{"compound": "zero-bias junction of FE Hf0.5Zr0.5O2(001) (Pca2_1) with Ti-terminated TiN(111) on both sides", "system": "8 cation planes thick, ordered alloy, rock-salt TiN strained to fit the film, abrupt single-domain model, polarization counted from cubic fluorite, with 1/2 O removed and 1/2 N added for each outermost cation at its top interface", "method": "LDA on r2SCAN+rVV10 geometries", "remark": "not checked against measurements", "difference between the polarities in the two interfaces' mean electron barrier (polarized up minus down) [eV]": -0.02, "energy difference between the polarities (polarized up minus down) [J/m²]": -0.08}